Calculated properties

With r²SCAN+rVV10, we obtain for a Pt dopant on a Pd site (Pt_Pd) in PdTa (P4/nmm) (site fraction 1/16) an energy of substitution of -0.68 eV.